## Ti4AlSi3 (Pm), -1.6% biaxial strain in the (010) plane
MACE-MPA-0 (machine-learned potential) results
V/N: 15 Å^3/atom

## Ba2TiSnO6 (Fm-3m)
rigid-ion Morse (force field) results
lowest optical phonon frequency at Γ (imaginary shown as negative): 125.4 cm⁻¹

## Fe5SnN6 (C2/m)
r2SCAN results
DOS within ~0.4 eV of EF: 0.607 states/eV per atom
near-EF spin polarization: -33.22 %
max. atomic spin moment ms: 3.420 Bohr magnetons

## Fe4Co (Fmmm), +1.5% uniaxial strain along [100]
PBEsol results
V/N: 11 Å^3/atom